With DFT-HSE06, we obtain for Gd on Sc's site in cubic Sc2O3 (Ia-3) (on the 24d site with 6 O neighbours at a mean 2.12 Å, with the pure elements as reservoirs) (remark: a hybrid suits this metal reservoir poorly; the guest's 4f shell is frozen; not checked against measurements) a formation energy with Fermi level in mid gap of 0.97 eV, a most stable charge with Fermi level in mid gap of 0.00 e and a formation energy with Fermi level at valence band top (charge 0) of 0.97 eV.

With DFT-PBEsol, we obtain for the band of the antisymmetric deformation of CH3 bonded to C (4 modes per cell) at the reacting site before the step O-AlMe(OiPr)* + H2O → O-Al(OH)(OiPr)* + CH4 (earlier: AlMe2(OiPr) monomer binds at O-H and loses Me as CH4) on a-InGaZnO4 surface at a coverage of 6.9 OH/nm² (cell area 1.2 nm²) (remark: such values missed their lab check in r2SCAN+rVV10; one small patch, and a learned potential made the glass) a harmonic wavenumber (intensity-weighted mean) of 1421 cm-1.